DFT results

Q: What does r2SCAN+rVV10 give for the Si$_{0.5}$Ge$_{0.5}$(100)-(2×1):H surface (one H on each dimer atom) with 3.3 O per nm² then adsorbed (1.23 nm² cell) (remark: a rebuilt layer, which a real surface needn't reach; from a provisional projection; one random arrangement of the alloy)?
A: The average ICOHP(O–Si) (added O bound to 2 Si, one or more of which sit over 0.6 Å above it) is -8.27 eV and the avg. O-Si ICOBI bond order (added O bonded to 2 Si, ≥1 of them over 0.6 Å above it) is 0.75.

Task: estimate the LDA on r2SCAN+rVV10 geometries result for a free-standing (011) film of 8 cation layers cut from polar orthorhombic (Pca21) HfO2 (polar axis c, with 1 × (Cl⁻ added on the positive face and H⁺ added on the negative face) per 37 Å² cell) (remark: not checked against measurements; sensitive to the arrangement of H).
Answer: vacuum level (VL) offset of the +P face with respect to the −P face 2.47 eV

Task: estimate the r2SCAN+rVV10 result for the reaction SiH2(NEt2)2 → SiH(NEt2)2* + H* (SiH2(NEt2)2 = bis(diethylamino)silane) at a full inhibitor layer of aniline (bound by aniline → C6H6N* + ½ H2; 2.0 per nm²), less one molecule per cell, on bare W(110) surface (1.48 nm² cell) (remark: not checked against measurements).
Answer: energy of the transition state with respect to the separated reactants -3.91 eV, activation energy from the adsorbed state 0.18 eV, ΔE‡ shift of the TS level by the inhibitor (inhibited − uninhibited, best site on each) 0.04 eV and ΔE$_{rxn}$ (separated reactants → adsorbed products) -4.08 eV

Q: What does r2SCAN meta-GGA give for InP (F-43m) with Si on 1.56% of the P sites (3.1×10²⁰ cm⁻³) (periodic array of neutral dopants, at the undoped r2SCAN+rVV10 lattice) (remark: not checked against measurements)?
A: The mean linear strain ε$_{lin}$ if the fixed-cell constraint were released is 0.040 %, the lattice strain Δa/a$_{0}$ normalised by the number of dopant atoms per unit volume is 1.32 Å³ and the calculated lattice-strain component of ΔE$_{g}$ upon doping is -0.007 eV.

Task: estimate the r2SCAN+rVV10 result for a single P atom adsorbed on Cu(111).
Answer: d$_{TS}$(ad–Cu), shortest, lowest-barrier hop 2.17 angstrom, z$_{TS}$ − z$_{top}$(clean) for the lowest-barrier hop 1.61 angstrom, Bader charge at the transition state of the lowest-barrier hop -0.33 e and abs(μ$_{spin}$) on the adatom (Hirshfeld, easiest-hop saddle) 0.00 μ_B

Q: What does HSE06 ΔSCF on r2SCAN geometries give for $\mathrm{F_{O}}$–$\mathrm{V_{Zr}}$ in ordered Hf$_{0.5}$Zr$_{0.5}$O$_{2}$ (Pc) (polar orthorhombic phase, Hf and Zr in alternate (001) planes, charge -3, on the O site with 2 Zr at 2.04 to 2.16 Å and 1 Hf at 2.13 Å, atom: F with 1 Hf at 2.11 Å, 1 Zr at 2.19 Å and 2 O at 2.46 to 2.71 Å, part of the defect) (remark: such values missed their lab check, which had only other elements)?
A: The ΔE$_{B}$(F 1s) relative to F_O (q = +1) is -1.85 eV.

Task: estimate the RPBE ΔSCF on r2SCAN+rVV10 geometries result for a C atom (in C4H10AlO; bonded to 3 H and Al) of reacted AlMe2(OiPr) (split into C4H10AlO (on Mo and O) and CH3 (on Mo)) on Mo(110)-(2×1)-O (θ = 1/2, 3-fold hollow sites) (coverage 0.89 per nm²) (remark: not checked against measurements; other products may be lower; the hole is probably overscreened in this small cell).
Answer: shift in carbon 1s binding energy from that of C bonded to 3 H and Al in vapor-phase dimethylaluminum isopropoxide (DMAI), once the pre-adsorption surface work function is added -0.19 eV

Task: estimate the RPBE on r2SCAN geometries result for the (111) coherent twin boundary in Al$_{3}$Sc (Pm$\bar{3}$m) (under 3% compressive strain along the plane's normal, counting the work against that constant stress) (remark: not checked against measurements).
Answer: planar fault energy 31.2 mJ/m²

Q: What does r2SCAN+rVV10 give for the band of the antisymmetric Ge-H stretch of GeH3 bonded to Ge (2 modes per cell) at the reacting site after the step GeH4(g) → GeH3* + H* (at the two atoms of one dimer (bare Si and bare Ge)) on otherwise H-terminated Si(001)-2×1 (2.4 nm² cell) (remark: not checked against measurements; this method's intensities are noisy on Si and Ge, and weak ones by twofold or more; the product may have lower forms)?
A: The out-of-plane IR intensity per cell is 16 km/mol.

Q: What does ωB97M-V//ωB97X-D3(BJ) give for the gas-phase dissociation GaCl3(NMe3) → GaCl2(NMe3) + Cl (remark: not checked against measurements)?
A: The bond cleavage energy at 0 K is 4.56 eV.

Task: estimate the RPBE result for a single Co adatom on Ta(110) (remark: the same calculation in r2SCAN+rVV10 missed its lab check on barriers; functionals disagree on its spin).
Answer: E$_{d}$ (hopping, easiest direction) 0.515 eV

Task: estimate the PBEsol + Boltzmann transport with a constant mean free path result for AuIn2 (Fm-3m) (r2SCAN structure) (remark: the same calculation in r2SCAN missed its lab check).
Answer: 295 K ordinary Hall coeff. (low field, − for electrons, + for holes) 0.333 ×10⁻¹⁰ m³/C

Task: estimate the LAK on r2SCAN geometries result for an O atom (bonded to 3 In at 2.07 to 2.10 Å) in amorphous InGaZnO4 (cooled at 270 K/ps) (defect-free, quenched sample 5) (remark: such values missed their lab check; a learned potential made the glass).
Answer: NQCC C_Q for ¹⁷O 4.45 MHz

Task: estimate the r2SCAN meta-GGA result for the 28 In atoms in In-Ga-Zn oxide (amorphous, 2:1:2 metal atomic ratio) (defect-free, quenched sample 3) (remark: such values missed their lab check, which had only other elements; a learned potential made the glass).
Answer: mean absolute ¹¹⁵In quadrupolar coupling constant C_Q over all sites 193 MHz, mean absolute ¹¹⁵In quadrupolar coupling constant C_Q over the 13 sites coordinated by 5 O atoms 209 MHz and mean absolute ¹¹⁵In quadrupolar coupling constant C_Q over the 15 sites coordinated by 6 O atoms 179 MHz

Task: estimate the HSE06 hybrid DFT result for the point defect $\mathrm{Ge_{Sb}}$ in antimonselite (Sb$_{2}$Se$_{3}$) (on the 4c site with 6 Se neighbours at a mean 2.95 Å).
Answer: r$_{min}$(Ge–Se), charge state q = +3 2.33 angstrom, Ge displacement from the ideal lattice site, charge state +3 0.90 angstrom, r$_{min}$(Ge–Se), charge state q = -1 2.57 angstrom and Ge displacement from the ideal lattice site, charge state -1 0.06 angstrom

Task: estimate the ωB97M-V//ωB97X-D3(BJ) result for the gas-phase dissociation Si(NMe2)⁻ → Si⁻ + NMe2 (remark: not checked against measurements; a ground state's spin is unsure).
Answer: E$_{diss}$ at 0 K 2.71 eV

Task: estimate the RPBE//rev-vdW-DF2 result for CCCCC adsorbed on Al-terminated Al3Ti(110) (remark: the same calculation in rev-vdW-DF2 missed its lab check).
Answer: formation energy ΔE$_{f}$ with respect to gaseous CH$_{4}$ and H$_{2}$ 10.02 eV

Q: What does rev-vdW-DF2//r2SCAN+rVV10 give for the etch step (*O)3SiBr + HF(g) + H2O(g) → (*O)2SiBrF + *OH + H2O(g) (HF breaking the Si-O back bond, with H2O as the proton's relay) on hydroxylated α-cristobalite SiO$_{2}$(101) (4.9 OH/nm², single silanols) (1.63 nm² cell) (remark: not checked against measurements; a better way to the gas may need less)?
A: The desorption energy E$_{des}$ of the volatile product is 0.70 eV.

Task: estimate the HSE06 on r2SCAN geometries result for an O atom (bonded to 1 In and 3 Ga; 3.33 Å from the defect) at interstitial H (charge -1; as a hydroxyl; nearest metals Zn at 2.4 Å, Zn at 2.5 Å, Ga at 2.5 Å, Zn at 2.8 Å and In at 3.1 Å) in In-Ga-Zn oxide (amorphous, 1:3:2 metal atomic ratio) (remark: such values missed their lab check; a learned potential made the glass; metals trap two of the electrons, and in HSE06 such forms are almost never as stable as charge +1; includes a lasting rearrangement of the glass; the sign means little, as η is near 1).
Answer: NQCC C_Q for ¹⁷O 2.84 MHz

Task: estimate the harmonic transition-state theory on RPBE//rev-vdW-DF2 result for bond scission in SiHF* yielding SiH* + F* on TiSi$_{2}$(111) (Strukturbericht C54, Si-terminated, 17.6 preadsorbed Si* per nm²) (1.36 nm² cell) (remark: the surface itself rearranges; the layer rearranges into a lower form than its reference; the layer has a lower arrangement that the search missed; the search may have missed a lower arrangement of the layer).
Answer: log10(k$_{f}$/s⁻¹) at 200 °C -2.7, log10(k$_{f}$/s⁻¹) at 300 °C 0.0 and log10(k$_{f}$/s⁻¹) at 400 °C 1.9

Q: What does harmonic transition-state theory on r2SCAN+rVV10//rev-vdW-DF2 give for CH$_{2}$CO* → CH$_{2}$C* + O* on Ir(111) (remark: the same calculation in rev-vdW-DF2 missed its lab check on barriers)?
A: The log10(k$_{f}$/s⁻¹) at 200 °C is -2.0, the log10(k$_{f}$/s⁻¹) at 300 °C is 0.7, the log10(k$_{f}$/s⁻¹) at 400 °C is 2.5, the log10 of the reverse reaction rate per site in s⁻¹ at unit coverages and 300 °C is -1.9 and the log10 γ at 300 °C, γ = reaction probability per gas-surface collision is 0.0.

Task: estimate the rev-vdW-DF2 result for CCHC adsorbed on Al-terminated Al3Ta(110) (remark: this method missed its lab check).
Answer: formation energy ΔE$_{f}$ with respect to gaseous CH$_{4}$ and H$_{2}$ 4.40 eV

Q: What does r2SCAN-D4//PBE0-D3(BJ) give for the gas-phase reaction Si2H6 → SiH(SiH3) + H2 (remark: the same calculation in ωB97M-V missed its lab check; the saddle lies below the separated products)?
A: The H$_{TS}$ − H$_{reactants}$ at 298 K, single step is 198.3 kJ mol⁻¹.

Q: What does HSE06-D3(BJ)//r2SCAN+rVV10 give for the etch step (*N)2(*NH)Si(NH2) + HF(g) → (*N)2SiF(NH2)···*NH2 (HF adding across the Si-N back bond (to *NH), with a neighbouring group of the surface as the proton's relay) on NH$_{2}$/NH-terminated a-Si$_{3}$N$_{4}$ (4.3 NH$_{2}$ nm⁻², 4.3 NH nm⁻²) (at the Si that starts bonded to N at 1.71, N at 1.71, N at 1.81 and N at 1.85 Å, 1.16 nm² cell) (remark: r2SCAN+rVV10 missed its lab check on barriers; a higher saddle may lie on the way; its edge-sharing tetrahedra may be unusually reactive; one patch of a glass that a learned potential made; one site of one small amorphous model; other bonds change too; the saddle covers only a later part of the step; the saddle covers only part of the step; the surface is metastable, as it has a lower form)?
A: The reverse barrier height is 3.56 eV.